Calculated properties

With r2SCAN meta-GGA, we obtain for monoclinic ScCo3Ge2 in C2/m, no. 12 a magnetic moment per atom of 0.0 μ_B/atom.
Calculations on orthorhombic Sr4AlMoO8 in Cmmm, no. 65 with r²SCAN+U yield a magnetic moment per atom of 0.0 μ_B/atom.
Calculations on rhombohedral V11W2 in R-3m, no. 166 with r2SCAN meta-GGA yield a magnetic moment per atom of 0.0 μ_B/atom.
Calculations on monoclinic Ba3AgTa2O9 in C2/m, no. 12 with r2SCAN meta-GGA yield a magnetic moment per atom of 0.0 μ_B/atom.
Calculations on monoclinic Ag3Cu2PuO6 in C2/m, no. 12 with r2SCAN meta-GGA yield a magnetic moment per atom of 0.0 μ_B/atom.
Calculations on tetragonal CeRh2As2 in P4/nmm, no. 129 with r2SCAN meta-GGA yield a magnetic moment per atom of 0.1 μ_B/atom.
With r2SCAN meta-GGA, we obtain for orthorhombic MnFe6Al5 in Cmmm, no. 65 a magnetic moment per atom of 0.0 μ_B/atom.
Calculations on rhombohedral Rb4Ce3PuSe8 in R-3m, no. 166 with r²SCAN+rVV10 yield a magnetic moment per atom of 0.4 μ_B/atom.
Calculations on orthorhombic potassium ferrate in Pnma, no. 62 with r²SCAN+U yield a magnetic moment per atom of 0.0 μ_B/atom.
With r2SCAN meta-GGA, we obtain for monoclinic Co3Ir2 in P2/c, no. 13 a magnetic moment per atom of 1.3 μ_B/atom.
With r2SCAN meta-GGA, we obtain for hexagonal Y6NiSn2 in P-62m, no. 189 a magnetic moment per atom of 0.4 μ_B/atom.
Calculations on LaEu2TaO6 in C2/m with r2SCAN meta-GGA yield a magnetic moment per atom of 1.4 μ_B/atom.
Calculations on trigonal ordered Cs1.5Rb0.5CoCl4 in P-3m1, no. 164 with r²SCAN+U+rVV10 yield a magnetic moment per atom of 0.0 μ_B/atom.
Calculations on trigonal Cs2LiMnBr6 in P-3m1, no. 164 with r²SCAN+U+rVV10 yield a magnetic moment per atom of 0.4 μ_B/atom.
With r2SCAN meta-GGA, we obtain for orthorhombic Sc5CAs2 in Pbam, no. 55 a magnetic moment per atom of 0.0 μ_B/atom.
With r2SCAN meta-GGA, we obtain for RhRuS4 in P21/c a magnetic moment per atom of 0.0 μ_B/atom.
Calculations on Ca4Mn3O10 in Pbca with r²SCAN+U yield a magnetic moment per atom of 0.0 μ_B/atom.
Calculations on monoclinic C12H16Br2N4NiO4 in P21/c, no. 14 with r²SCAN+rVV10 yield a magnetic moment per atom of 0.1 μ_B/atom.
Calculations on monoclinic NaCa2PuS4 in P2/m, no. 10 with r2SCAN meta-GGA yield a magnetic moment per atom of 0.6 μ_B/atom.
With r²SCAN+U, we obtain for tetragonal CdCr2PaO8 in I-4m2, no. 119 a magnetic moment per atom of 0.2 μ_B/atom.
Calculations on monoclinic BaSrYWO6 in P2, no. 3 with r²SCAN+U yield a magnetic moment per atom of 0.1 μ_B/atom.
With r²SCAN+U, we obtain for schafarzikite-type NiSb2O4 a magnetic moment per atom of 0.0 μ_B/atom.
Calculations on clinopyroxene CaCoGe2O6 with r²SCAN+U yield a magnetic moment per atom of 0.0 μ_B/atom.
With r²SCAN+U+rVV10, we obtain for CsYCo2Br8 in C2/m a magnetic moment per atom of 0.0 μ_B/atom.
Calculations on tetragonal Ce2Rh2Tl in P4/mbm, no. 127 with r2SCAN meta-GGA yield a magnetic moment per atom of 0.0 μ_B/atom.
Calculations on monoclinic Tl3MnCr2S6 in C2/m, no. 12 with r2SCAN meta-GGA yield a magnetic moment per atom of 0.8 μ_B/atom.
Calculations on Ca4AgBi in C2/c with r2SCAN meta-GGA yield a magnetic moment per atom of 0.1 μ_B/atom.
Calculations on tetragonal Mg30ZnNiO32 in P4/mmm, no. 123 with r²SCAN+U yield a magnetic moment per atom of 0.0 μ_B/atom.
With r2SCAN meta-GGA, we obtain for orthorhombic NaEuSiO4 in Pnma, no. 62 a magnetic moment per atom of 0.9 μ_B/atom.
With r²SCAN+U, we obtain for Ca3CoO6 in C2 a magnetic moment per atom of 0.3 μ_B/atom.
With r²SCAN+U, we obtain for monoclinic Na2TlMnO4 in P2/m, no. 10 a magnetic moment per atom of 0.0 μ_B/atom.
Calculations on Sc2Fe3Si in R-3m with r2SCAN meta-GGA yield a magnetic moment per atom of 0.0 μ_B/atom.